Computed values

Crystal	Space group	Case	Theory	Result
(AsH3)(H2S)3(As4S4)4	P1	-	r²SCAN+rVV10	mean atomic volume 22.5 Å^3/atom
Li2PtSn	F-43m	-	r2SCAN	E<sub>form</sub> -0.69 eV/atom
Cu2TiO3	C2/m	-	r²SCAN+U	shear modulus G 26 GPa; Young's modulus E 74 GPa
Sr<sub>2</sub>Al<sub>2</sub>Ge<sub>2</sub>Te	R-3m	-	HSE06	theoretical minimum direct band gap 0.27 eV; theoretical energy gap including spin-orbit interaction 0.00 eV
LiCuO<sub>2</sub> (lithium copper oxide)	P-1	nonmagnetic calculation	r²SCAN+U+rVV10	E<sub>form</sub> -1.22 eV/atom
Cd2TeS	P-4m2	-	HSE06	theoretical bandgap 1.38 eV
HgSbF<sub>7</sub>	Pnma	-	r²SCAN+rVV10	calculated density 4.87 g/cm³; formation energy with respect to competing phases 14 meV atom⁻¹; atomization energy per atom 3.30 eV/atom
Ag16BiAl7B8Se32	P-4, tetragonal	-	HSEsol	E<sub>form</sub> -0.41 eV/atom
Mn4V2O9	P-3c1	-	r²SCAN+U	maximum local moment m<sub>max</sub> 4.12 μ_B; spontaneous magnetization 0.00 T; E(lowest non-FM order) − E(FM) -13.8 meV per magnetic atom
Pb<sub>2</sub>OIF(011)	Cmme	atoms: as cut, against: water	r²SCAN+rVV10	ionization potential (semilocal DFT) 5.54 eV; electron affinity at the semilocal level 3.05 eV
LiBiF6	P-3	-	HSE06+D3	total magnetic moment per atom 0.00 μB/atom
Zr<sub>3</sub>TaC<sub>4</sub> (zirconium tantalum carbide)	Cmmm	(021) surface, slab: large	RPBE	DFT (RPBE) adsorption energy for H* -0.16 eV